At the HSE06 ΔSCF level, a Si atom (bonded to 1 H at 1.50 Å, 1 O at 1.73 Å and 3 Si at 2.35 to 2.53 Å; bonded to the added H; 0.6 Å into the Si from the interface) at a regular Si-Si bond with added H (charge -1; 0.3 Å into the amorphous SiO2 from the interface) in a stack of SiO2 on Si(001) (remark: atoms' shifts narrowly missed their lab check; one small model of the interface; the passivant doesn't stay bonded at the defect; the frozen core made Si's shifts 12% too large in test molecules) shows a ΔEB(Si 2p) relative to the same atom in the defect-free system of -0.89 eV.

At the HSE06 ΔSCF level, a Si atom (bonded to 3 O at 1.62 to 1.69 Å and 1 Si at 2.48 Å; 1.2 Å from the defect's centre; 3.7 Å into the amorphous SiO2 from the interface) at an O vacancy (charge 0; 2.6 Å into the amorphous SiO2 from the interface) in a stack of SiO2-covered 4H-SiC(1-100) (remark: atoms' shifts narrowly missed their lab check; one small model of the interface; the frozen core made Si's shifts 12% too large in test molecules) shows a ΔEB(Si 2p) relative to the same atom in the defect-free system of -0.74 eV.

At the r2SCAN ΔSCF on HSE06 geometries level, a Si atom (bonded to 1 O at 1.61 Å and 3 Si at 2.32 to 2.33 Å; bonded to the added O; 5.6 Å into the Si from the Si/SiO2 interface at the channel's upper face) at interstitial O (charge 0; 6.5 Å into the Si from the Si/SiO2 interface at the channel's upper face) in a stack of HfO2 on Si(001) with an interfacial SiO2 layer (remark: atoms' shifts narrowly missed their lab check; one small model of the interface; the frozen core made Si's shifts 12% too large in test molecules) shows a ΔBE(Si 2p) vs. the interior mean of defect-free Si of 0.57 eV.

According to HSE06 ΔSCF on r2SCAN geometries, a pair made of B at the C position and B at the C position (B_C–B_C) in 4H-silicon carbide (4H polytype, charge 0, on the C site with 4 Si at 1.89 Å, atom: Si with 2 C at 1.84 to 1.85 Å and 2 B at 1.97 to 1.98 Å, 2.0 Å from the defect) (remark: such values missed their lab check; the frozen core may make Si's shifts 10 to 20% too large) has a Si 2p binding energy shift with respect to the corresponding site in the pristine bulk of -0.59 eV and a ΔEB(Si 2p) relative to the perfect-crystal Si site average of -0.57 eV.

According to HSE06 ΔSCF, a Si atom (bonded to 3 Si at 2.34 to 2.42 Å; 2.3 Å from the defect's centre; 3.1 Å into the Si0.75Ge0.25 from the Si0.75Ge0.25/SiO2 interface at the channel's upper face) at a Si vacancy (charge -1; spin moment 1 μB; 1.7 Å into the Si0.75Ge0.25 from the Si0.75Ge0.25/SiO2 interface at the channel's upper face) in a stack of HfO2/SiO2 on strained Si0.75Ge0.25(001) with the in-plane lattice constant of Si (remark: atoms' shifts narrowly missed their lab check; one small model of the interface; the alloy is an ordered stand-in; the mean of any spin-split line; atoms move off their sites; includes a move of the unpaired electrons, which photoemission may not show; the frozen core made Si's shifts 12% too large in test molecules) has a shift in the silicon 2p core-electron binding energy from its mean inside the pristine Si0.75Ge0.25 of -0.76 eV.